Computed values

As3 Mg3 W1 [Cmcm, #63] | DFT-HSE06 | mean density of states in a window of roughly ±0.4 eV centred on E_F 0.262 states/eV per atom